Calculated properties

According to HISS, the point defect C_{S} in 2H-WS₂ [#194] (net spin moment: 1 μB for charge -1, 0 μB for charge -2) (remark: an unsure charge correction; such values missed their lab check) has a lattice relaxation energy in charge state -1, starting from the relaxed structure of charge state -2 of 0.14 eV, a Huang–Rhys factor in charge state -1, starting from the geometry of charge state -2 of 6.6, a ħω_eff, charge state q = -1, along the -1/-2 configuration coordinate of 21 meV, a lattice relaxation energy in charge state -2, starting from the relaxed structure of charge state -1 of 0.16 eV, a Huang–Rhys factor in charge state -2, starting from the geometry of charge state -1 of 7.0 and a ħω_eff, charge state q = -2, along the -1/-2 configuration coordinate of 24 meV.
At the HSE06 level, the Al_{Zr}-Hᵢ complex in HfZrO₄ [#7] (spin state with total moment 1 μB for defect charge -1 and 0 μB for defect charge -2, metastable form of the defect at charge -1) (remark: one charge is never the lowest (negative U); such values missed their lab check) shows a lattice relaxation energy in charge state -1, starting from the relaxed structure of charge state -2 of 1.85 eV, a Huang–Rhys factor in charge state -1, starting from the geometry of charge state -2 of 71, a ħω_eff, charge state q = -1, along the -1/-2 configuration coordinate of 23 meV, a lattice relaxation energy in charge state -2, starting from the relaxed structure of charge state -1 of 2.44 eV, a Huang–Rhys factor in charge state -2, starting from the geometry of charge state -1 of 75 and a ħω_eff, charge state q = -2, along the -1/-2 configuration coordinate of 30 meV.